Computed values

- Ti2PtAl3 (Cmmm), neutral Pt vacancy, 36-atom cell: PBEsol density of states within about 0.4 eV of the Fermi level 0.694 states/eV per atom
- Ta6MoC7 (No. 12), neutral Ta vacancy defect (VTa) (site 1 of 3), periodic cell with 42 atoms: rev-vdW-DF2 density of states within about 0.4 eV of the Fermi level 0.294 states/eV per atom
- Sr4PSe2 (No. 11), Sb substituting for P (SbP), sublattice concentration 1/4: HSE06 density of states within about 0.4 eV of the Fermi level 0.357 states/eV per atom
- L12 MnPt3 (Pm-3m): HSE06 density of states within about 0.4 eV of the Fermi level 0.509 states/eV per atom, largest spin moment on one atom 4.349 μB [experiment: ordered moment 3.6 μB (for Mn)]
- Cs2TaBrI5 (No. 107), Te substituting for Br (TeBr), sublattice concentration 1/4: LDA density of states within about 0.4 eV of the Fermi level 0.656 states/eV per atom
- MgTiRh4Zn2 (No. 123): PBEsol density of states within about 0.4 eV of the Fermi level 0.434 states/eV per atom
- θ-tantalum mononitride (No. 187): PBEsol density of states within about 0.4 eV of the Fermi level 0.059 states/eV per atom
- LaMnRuP2 (I-4m2), neutral P interstitial, 25-atom cell: optB86b-vdW density of states within about 0.4 eV of the Fermi level 0.630 states/eV per atom
- HfAgCu (P4/mmm): HSE06 density of states within about 0.4 eV of the Fermi level 0.347 states/eV per atom
- α-niobium subcarbide (No. 62): r2SCAN+D3(BJ)-ATM density of states within about 0.4 eV of the Fermi level 0.376 states/eV per atom
- Hf4S3Se4Te (No. 156), Zr substituting for Hf (ZrHf) (site 2 of 4), sublattice concentration 1/12: r2SCAN+D3(BJ) density of states within about 0.4 eV of the Fermi level 0.186 states/eV per atom
- TaCu3Zn2 (P4/mmm), neutral Ta vacancy, 24-atom cell: HSE06 density of states within about 0.4 eV of the Fermi level 0.358 states/eV per atom
- CaCuO2 (P4/mmm), F substituting for O, 1 in 16: r2SCAN+D3(BJ) density of states within about 0.4 eV of the Fermi level 0.159 states/eV per atom
- δ-Pd2Al3 (P-3m1), Ga substituting for Pd, 1 in 12: optPBE-vdW density of states within about 0.4 eV of the Fermi level 0.229 states/eV per atom
- A15 tungsten, substitutional Pb dopant (PbW) (12-fold site), sublattice concentration 1/32: GAM density of states within about 0.4 eV of the Fermi level 0.535 states/eV per atom
- Hf3Ti2VN6 (No. 156), neutral Ti vacancy defect (Va_{Ti}) (site 2 of 2), periodic cell with 48 atoms: TM (remark: doubtful: the cells may differ in a second way, such as a distortion that only some of them made, so their differences needn't come from the stated change) density of states within about 0.4 eV of the Fermi level 0.375 states/eV per atom
- YPd6Al (No. 123), neutral H in an interstitial position (H_{i}), periodic cell with 32 atoms: PBEsol density of states within about 0.4 eV of the Fermi level 0.602 states/eV per atom
- ordered Zr0.2Ti0.8S2 (No. 164), Se substituting for S (SeS) (site 3 of 5), sublattice concentration 1/30: rVV10 (remark: doubtful: the average over energy may be far from the value at the Fermi level itself, and can even change the other way) density of states within about 0.4 eV of the Fermi level 0.255 states/eV per atom
- Zr2CuAs4 (P-4m2): r2SCAN+SOC density of states within about 0.4 eV of the Fermi level 0.235 states/eV per atom
- InAl2C (P63/mmc): PBEsol density of states within about 0.4 eV of the Fermi level 0.177 states/eV per atom
- filled β-Mn-type Mo3Pd2N: PBEsol density of states within about 0.4 eV of the Fermi level 0.544 states/eV per atom
- Ca3WN3 (No. 176): LDA density of states within about 0.4 eV of the Fermi level 0.532 states/eV per atom
- Ti3Ta2Ge3 (No. 193), neutral Ti vacancy defect (VTi), periodic cell with 32 atoms: r2SCAN density of states within about 0.4 eV of the Fermi level 0.567 states/eV per atom
- Ca2AuGa (P4/mmm), neutral Au-on-Ca antisite, 32-atom cell: r2SCAN density of states within about 0.4 eV of the Fermi level 0.485 states/eV per atom
- CmO2 (No. 225), Y substituting for Cm (YCm), sublattice concentration 1/8: LDA+U (remark: doubtful) density of states within about 0.4 eV of the Fermi level 0.551 states/eV per atom, spin polarisation near the Fermi level 99.53 %
- In2GeSTe2 (No. 107), Br substituting for S (BrS), sublattice concentration 1/5: PBEsol density of states within about 0.4 eV of the Fermi level 0.398 states/eV per atom
- Zr2TaSiC4 (No. 156): HSE12+SOC density of states within about 0.4 eV of the Fermi level 0.270 states/eV per atom
- BaSr2Zn (No. 12): r2SCAN density of states within about 0.4 eV of the Fermi level 0.967 states/eV per atom
- Sc6GeAs2Te3 (No. 2), neutral Te-on-Sc antisite defect (TeSc) (next to 1 As, 2 Ge and 3 Te), periodic cell with 36 atoms: PBEsol density of states within about 0.4 eV of the Fermi level 0.379 states/eV per atom
- MgPt4Ni3Pd (No. 42): PBEsol density of states within about 0.4 eV of the Fermi level 1.310 states/eV per atom, spin polarisation near the Fermi level -20.81 %, shear modulus (Hill average) 86.45 GPa, Young's modulus (Hill average) 227.7 GPa, highest zone-centre vibration of the computed cell 353.7 cm⁻¹, largest spin moment on one atom 0.430 μB
- yttrium disilicide (YSi2) (No. 191), Ru substituting for Si (RuSi), sublattice concentration 1/16: r2SCAN density of states within about 0.4 eV of the Fermi level 0.395 states/eV per atom
- BaRhPt2Ga4 (R-3m), neutral Rh vacancy, 32-atom cell: HSE06 density of states within about 0.4 eV of the Fermi level 0.325 states/eV per atom